DFT results

When a surface W atom (bonded to H and 10 W, and to C and Mo of the adsorbate; 0.1 Å above the adsorbate-free surface's top heavy atom) beside intact adsorbed Mo(C6H6)2 on clean (110) surface of tungsten (θ = 0.88 nm⁻²) is calculated with PBEsol ΔSCF on r2SCAN+rVV10 geometries (remark: its lab check passed, but had no case like this; partly dissociated, with a bond stretched by over 18%), the binding energy of the W 4f7/2 photoemission line (zero at the Fermi level, calibrated using one measured line) is 31.35 eV and the W 4f7/2 core-level shift with respect to the substrate line is -0.04 eV.